{"formula": "NiCuAl4", "sg": "P4/mmm", "xc": "SevenNet-l3i5 (machine-learned potential)", "lowest optical phonon frequency at Γ (imaginary shown as negative) [cm^-1]": 62.73}
{"formula": "MgPbO2", "sg": "P4mm", "case": "on the lattice of MgSnO2", "xc": "rev-vdW-DF2", "directionally averaged hole effective mass (harmonic mean) [mₑ]": 1.093}
{"formula": "ZnSnS2", "sg": "Pm", "xc": "MACE-MPA-0 (machine-learned potential)", "bulk modulus B [GPa]": 39}
{"formula": "TiHf2NbSi4", "sg": "Pmmm", "xc": "DFT (r2SCAN)", "density of states within about 0.2 eV of the Fermi energy [states/eV per atom]": 0.473}
{"formula": "Ir3NiSi8", "sg": "R-3m", "xc": "PET-OMat-S (machine-learned potential)", "G_Hill [GPa]": 34.89, "E_Hill [GPa]": 97.88, "elastic stiffness coefficient c11 [GPa]": 208.6, "elastic stiffness coefficient c12 [GPa]": 128.9, "elastic stiffness coefficient c13 [GPa]": 156.6, "elastic stiffness coefficient c33 [GPa]": 218.5}
{"formula": "W3VGeSi7", "sg": "I4mm", "xc": "DFT (PBE)", "volume [Å³ per atom]": 13.7}
{"formula": "Al2AsSb", "sg": "P4/mmm", "case": "at 4 GPa", "xc": "DFT (LDA)", "volume [Å³ per atom]": 19.4}
{"formula": "pyrite-type CdSe2", "sg": "Pa-3", "case": "+2% biaxial strain in the (001) plane, other dimensions held", "xc": "DFT (PBEsol)", "directionally averaged hole effective mass (harmonic mean) [mₑ]": 0.417, "strain energy Es [meV per atom]": 6.502, "mean in-plane normal stress in the tension-positive convention [GPa]": 2.230}